DFT results

Compound; Space group; Theory; Result
BaAuF6; P-1; r²SCAN; "elastic constant (C45) 2.1 GPa; elastic constant (C46) 3.0 GPa; elastic constant (C56) 8.1 GPa"
Sn7F16; C2/c; r²SCAN+rVV10; "elastic constant (C11) 34.0 GPa; elastic constant (C12) 7.4 GPa; elastic constant (C13) 25.7 GPa; elastic constant (C22) 40.3 GPa; elastic constant (C23) 12.6 GPa; elastic constant (C33) 50.1 GPa"
Sr3Ta2VO9; P-3m1; r²SCAN+U; "elastic constant (C11) 284 GPa; elastic constant (C12) 91.7 GPa; elastic constant (C13) 104 GPa; elastic constant (C33) 271 GPa; elastic constant (C44) 111 GPa; elastic constant (C14) -20.2 GPa"
Y3Pt4Ga2; C2/m; r²SCAN; "elastic constant (C11) 132 GPa; elastic constant (C12) 127 GPa; elastic constant (C13) 97.8 GPa; elastic constant (C22) 184 GPa; elastic constant (C23) 124 GPa; elastic constant (C33) 138 GPa"
Sr2Ca3Mg3; Immm; r²SCAN; "elastic constant (C44) 8.9 GPa; elastic constant (C55) 20.0 GPa; elastic constant (C66) 18.8 GPa"
NaBiWO4(SeO4); I-4; r²SCAN; "elastic constant (C11) 130 GPa; elastic constant (C12) 62.3 GPa; elastic constant (C13) 54.8 GPa; elastic constant (C33) 129 GPa; elastic constant (C44) 29.8 GPa; elastic constant (C66) 39.5 GPa"
SrCuO2(O2); P-1; r²SCAN; "elastic constant (C11) 89.8 GPa; elastic constant (C12) 57.0 GPa; elastic constant (C13) 39.1 GPa; elastic constant (C22) 125 GPa; elastic constant (C23) 48.5 GPa; elastic constant (C33) 78.7 GPa"
BaTeS3; Pnma; r²SCAN+rVV10; "elastic constant (C44) 15.7 GPa; elastic constant (C55) 25.7 GPa; elastic constant (C66) 12.6 GPa"
Mg2ZrZn4; Immm; r²SCAN; "elastic constant (C11) 95.5 GPa; elastic constant (C12) 44.9 GPa; elastic constant (C13) 62.2 GPa; elastic constant (C22) 176 GPa; elastic constant (C23) 38.7 GPa; elastic constant (C33) 135 GPa"
K2ZrTe3; P2_1/c; r²SCAN+rVV10; elastic constant (C46) -1.2 GPa
AlTe; R3m; r²SCAN+rVV10; "elastic constant (C11) 77.4 GPa; elastic constant (C12) 20.5 GPa; elastic constant (C13) 8.9 GPa; elastic constant (C33) 27.6 GPa; elastic constant (C44) 8.6 GPa; elastic constant (C14) 2.2 GPa"
C6H9ClCuN2O4; P-1; r²SCAN+rVV10; "elastic constant (C44) 22.7 GPa; elastic constant (C55) 11.9 GPa; elastic constant (C66) 13.4 GPa; elastic constant (C14) 4.5 GPa; elastic constant (C15) 2.5 GPa; elastic constant (C16) 2.0 GPa"